Simulation summary

compound & space group & system & functional & result \\
\hline
Li3CuTa8O22 & R3 & - & r²SCANh & V/N 11.9 Å^3/atom \\
gallium vanadate (GaVO$_{4}$) & #12 & - & r²SCAN, at 300 K with vibrations & V(300 K) from r2SCAN with phonon contributions 11.49 Å^3/atom \\
UPt$_{6}$Ga & #123 & - & r²SCAN & V/N 16.4 Å^3/atom \\
SrCa$_{2}$(OH)F$_{5}$ & #166 & - & r²SCAN & volumetric mass density 3.40 g/cm³; formation energy ΔE$_{cp}$ relative to the most competing phases 28 meV atom⁻¹; crystal binding energy relative to isolated atoms 5.20 eV/atom \\
TeS & P3221 & - & HSE06+D3 & theoretical smallest direct gap 1.36 eV; theoretical band gap with SOC 1.03 eV; volumetric mass density 5.02 g/cm³; formation energy ΔE$_{cp}$ relative to the most competing phases 62 meV atom⁻¹ \\
Ca$_{6}$Pd$_{16}$Al$_{7}$ & #225 & interstitial H (H$_\text{i}$) & r²SCAN & interstitial hydrogen binding energy 1.01 eV; relaxation volume Ω$_{rel}$ of an interstitial hydrogen atom -4.5 Å^3; difference in total cell magnetic moment (with minus without one interstitial H atom) 0.00 Bohr magnetons \\
Cd4SeS3 & Pmn21 & - & r²SCAN & V/N 26.2 Å^3/atom \\
Pb$_{2}$HfO$_{6}$ & #60 & - & HSE06 & theoretical smallest direct gap 2.04 eV \\